Computed values

Within PET-OMAD-S (machine-learned potential), In3AlAs2SbP (Cm) is found to have a volume of 27.5 Å³ per atom.
Within r²SCAN, SrCdAl4 (Cmmm) is found to have a volume of 22.6 Å³ per atom.